First-principles data

With MACE-MPA-0 (machine-learned potential), we obtain for rhombohedral ZnAuNiSr (space group R3m) a shear modulus (Hill average) of 23.39 GPa, a Young's modulus (Hill average) of 60.76 GPa, an elastic constant C11 of 107.3 GPa, an elastic constant C12 of 44.39 GPa, an elastic constant C13 of 21.29 GPa and an elastic constant C33 of 77.64 GPa.
Calculations on orthorhombic Pt6Nb2TaMg3 (space group Cmmm) with SevenNet-l3i5 (machine-learned potential) yield a shear modulus (Hill average) of 42.83 GPa, a Young's modulus (Hill average) of 115.9 GPa, a highest zone-centre vibration of the computed cell of 304.1 cm⁻¹, an energy of mixing from MgTaPt2 and MgNbPt2 in the P4/mmm structure of -2.500 meV/atom, a Poisson's ratio (Hill average) of 0.353 and a longitudinal speed of sound in a polycrystal of 3.754 km/s.
With GGA-PBEsol, we obtain for B20 rhodium silicide a shear modulus (Hill average) of 95.79 GPa, a Young's modulus (Hill average) of 254.6 GPa, an elastic constant C11 of 363.2 GPa, an elastic constant C12 of 190.1 GPa, an elastic constant C44 of 102.5 GPa and a Poisson's ratio (Hill average) of 0.329.
Calculations on BaMg4Ga2Al (space group P4/mmm) with PET-OMAD-S (machine-learned potential) yield a shear modulus (Hill average) of 22.85 GPa, a Young's modulus (Hill average) of 56.85 GPa, an elastic constant C11 of 66.68 GPa, an elastic constant C12 of 19.36 GPa, an elastic constant C13 of 24.83 GPa and an elastic constant C33 of 61.60 GPa.
With PET-MAD-S 1.6 (machine-learned potential), we obtain for tetragonal PdMoNb2 (space group P4/mmm) a shear modulus (Hill average) of 57.19 GPa, a Young's modulus (Hill average) of 155.4 GPa, an elastic constant C11 of 262.1 GPa, an elastic constant C12 of 157.4 GPa, an elastic constant C13 of 145.4 GPa and an elastic constant C33 of 235.3 GPa.
Calculations on LaY3Te4F4 (space group P2/m) with GGA-PBEsol yield a shear modulus (Hill average) of 19.89 GPa, a Young's modulus (Hill average) of 53.64 GPa, a highest zone-centre vibration of the computed cell of 399.0 cm⁻¹, a Poisson's ratio (Hill average) of 0.349, a longitudinal speed of sound in a polycrystal of 3.906 km/s and a transverse speed of sound in a polycrystal of 1.883 km/s.
Calculations on trigonal ordered HgS0.75Te0.25 (space group P3m1) with PET-OMAD-S (machine-learned potential) yield a shear modulus (Hill average) of 12.51 GPa, a Young's modulus (Hill average) of 34.71 GPa, an elastic constant C11 of 67.98 GPa, an elastic constant C12 of 46.25 GPa, an elastic constant C13 of 37.24 GPa and an elastic constant C33 of 86.25 GPa.
Calculations on LiInS2 (space group P3m1) with PET-MAD-S 1.6 (machine-learned potential) yield a shear modulus (Hill average) of 16.17 GPa, a Young's modulus (Hill average) of 43.91 GPa, an elastic constant C11 of 96.51 GPa, an elastic constant C12 of 47.14 GPa, an elastic constant C13 of 25.06 GPa and an elastic constant C33 of 83.06 GPa.